Computed values

Q: What does rev-vdW-DF2 give for Pt$_2$S$_4$Se$_3$Sn$_2$Te [Cm] (remark: doubtful)?
A: The hole effective mass (harmonic mean over directions) is 0.611 m_e.

Task: estimate the PET-OMAD-S (machine-learned potential) result for ordered Sn$_{0.25}$Si$_{0.75}$ [P2/m].
Answer: K$_0$ 70 GPa